r²SCAN+rVV10 predicts that HfO₄Te (space group P2₁/c, monoclinic) has an average volume per atom of 12.8 Å³/atom.
r²SCAN+rVV10 gives La₃SbS₃ (space group P2₁3, cubic) an average volume per atom of 26.2 Å³/atom.
DFT (r2SCAN) predicts that the (001) surface of Tc₂TbSi₂ (space group I4/mmm, tetragonal) (another cut) has a γ_surf of 1.72 J m⁻².
DFT (r2SCAN) gives BaK₃H₅ (space group P3̄m1, trigonal) a net magnetization of 0.00 μB per atom.